Calculated properties

formula & symmetry & functional & formation energy [eV/atom] \\
\hline
cubic ordered Sn0.75Si0.25C & P-43m, cubic & GGA-PBE & 0.56 \\